Simulation summary

N in place of Ge at the interface of NiGe(010) on Ge(001) (1.55×10¹⁴ per cm²) was studied in HSE06 hybrid DFT (remark: another sort of site lies lower; an idealized interface; the same calculation in r2SCAN failed its lab check), where its solute segregation energy ΔE_seg referenced to a bulk-like site in Ge equals -1.82 eV, its segregation energy from bulk NiGe equals -2.47 eV and its energy to move the dopant from the germanium interior to the NiGe interior equals 0.65 eV.